Calculated properties

* tetragonal Cu1 Hf1 Ti1 in No. 129, (110) facet, 10.8 Å thin film: PBEsol density of states N(E) averaged over approximately EF ± 0.2 eV 1.085 states/eV per atom
* orthorhombic Al1 Cu3 Ti2 in No. 65, (010) facet, 19.0 Å thin film: PBEsol density of states N(E) averaged over approximately EF ± 0.2 eV 0.853 states/eV per atom, electron spin polarization in an energy window around EF 6.17 %, maximum site-projected spin moment 0.507 Bohr magnetons
* cubic Al1 Ru2 W1 in No. 225: BLYP density of states N(E) averaged over approximately EF ± 0.2 eV 1.182 states/eV per atom, average vF 2.357 10⁵ m/s
* CaZn3Al in I4mm, (100) surface, 6.2 Å film: LDA density of states N(E) averaged over approximately EF ± 0.2 eV 0.650 states/eV per atom
* orthorhombic Fe5 Ge1 Ni6 in No. 71, (001) facet, 15.7 Å thin film: r2SCAN density of states N(E) averaged over approximately EF ± 0.2 eV 0.597 states/eV per atom, maximum site-projected spin moment 3.284 Bohr magnetons
* Mg2Pd4AuBi in R-3m, (11-20) surface, 6.8 Å film: PBEsol density of states N(E) averaged over approximately EF ± 0.2 eV 0.524 states/eV per atom
* cubic rhodium dioxide in No. 205, (001) facet, 14.4 Å thin film: r2SCAN density of states N(E) averaged over approximately EF ± 0.2 eV 0.829 states/eV per atom
* monoclinic Hf1 S4 Sb1 in No. 12: HSE06+D3(BJ) density of states N(E) averaged over approximately EF ± 0.2 eV 0.261 states/eV per atom
* rhombohedral Co1 Ga4 Ru2 Sc1 in No. 166, (11-20) facet, 8.5 Å thin film: r2SCAN+rVV10 density of states N(E) averaged over approximately EF ± 0.2 eV 0.662 states/eV per atom
* Au5 Cu1, (010) surface slab, approximately 8 Å in thickness, {11-20}-oriented in the parent hexagonal frame, lithium in place of the outermost gold: PBEsol density of states N(E) averaged over approximately EF ± 0.2 eV 0.364 states/eV per atom
* MnBiO4 in Cmmm, (010) surface, 10.1 Å film: r2SCAN+rVV10 density of states N(E) averaged over approximately EF ± 0.2 eV 0.171 states/eV per atom, electron spin polarization in an energy window around EF 85.47 %, maximum site-projected spin moment 2.998 Bohr magnetons
* Y2Ni2Se in R-3m: HISS density of states N(E) averaged over approximately EF ± 0.2 eV 0.309 states/eV per atom, electron spin polarization in an energy window around EF 4.50 %, maximum site-projected spin moment 0.501 Bohr magnetons